[r²SCAN] Ca₂AuIn (space group #123) (remark: doubtful: the k-mesh, or the interpolation on it, may be too coarse): lattice parameter a = 3.637 angstrom, unit cell dimension c = 7.842 angstrom
[r²SCAN] Zn₂SnS₄ (space group #82): electron effective mass = 0.24 m_0
[MVS] magnesium monoxide (MgO), +1.5% [001]/[110] shear strain: calculated electronic band gap = 5.91 eV; vs experiment: unstrained MgO (magnesia, Fm-3m): band gap 7.8 eV
[r²SCAN] NiNbVO6 (space group P1) (remark: without LO-TO splitting): ω_max(Γ) = 894 1/cm
[r²SCAN] Rh₃CuAl₄ (space group #123): cell volume per atom = 13.1 Å³/atom
[GGA-PBEsol] ordered ZrTa₀.₅Nb₀.₅Ge (space group #71): cell volume per atom = 18.2 Å³/atom
[HSE12s] Sr2Zn2BiSbF2 (space group P4mm): calculated direct gap Eg,dir = 0.512 eV
[r²SCAN] Ni5Ag (space group Cmmm): magnetization M = 0.57 μ_B/atom
[optB88-vdW] Ca₄CuZn (space group #123): ΔHf = -0.17 eV per atom
[GGA-PBEsol] Ba₂AuO₂Cl (space group #166) (remark: doubtful): directionally averaged hole effective mass (harmonic mean) = 3.943 m_0
[DFT-LDA] InAuAs2 (space group P2/m) (remark: doubtful: it includes the strain energy of another functional's geometry): ΔHf = -0.05 eV per atom
[HSE] Li₂ThGeSeS₃ (space group #6): mean bond length at the Se site for 6-fold coordination = 2.867 angstrom, mean bond length at the S site for 6-fold coordination = 2.822 angstrom
[MS1] RbZnP (space group #187): calculated direct gap Eg,dir = 1.198 eV
[HSE] PbSn₄O₉ (space group #5): average distance from the Sn site to its first coordination shell = 2.001 angstrom
[Stillinger-Weber (force field)] Zn2CdSe3 (space group Cmc21): cell volume per atom = 24.3 Å³/atom
[SCAN] AgBa2ReO6 (space group Fm-3m): ΔHf = -2.18 eV per atom
[rSCAN] ordered MgS₀.₅Te₀.₅ (space group #156), biaxially strained by +0.75% in the (0001) plane: strain energy Es = 0.645 meV per atom, average in-plane normal stress (+ tensile, − compressive) = 0.574 GPa
[Stillinger-Weber (force field)] ordered HgSe₀.₂₅S₀.₇₅ (space group #215): cell volume per atom = 25.8 Å³/atom
[r²SCAN] CsCuI₂ (space group #129): lowest ω_opt(Γ) (< 0 if imaginary) = -53.97 1/cm
[HSE] PbCd₂S₃ (space group #44), uniaxial [001] strain of +1.5%: calculated direct gap Eg,dir = 2.660 eV
[HSE] HfZr₂Pd (space group #123) (remark: doubtful): ⟨vF⟩ = 3.596 10⁵ m/s
[DFT-LDA] YTa₂Ni₂ (space group #139): electronic density of states near the Fermi level (within about 0.2 eV) = 1.373 states/eV per atom
[r2SCAN0+SOC] Sr₂Ag₂AsPO₈ (space group #38): cell volume per atom = 14.5 Å³/atom
[HSE] VCuAl₂ (space group #123): incompressibility = 142 GPa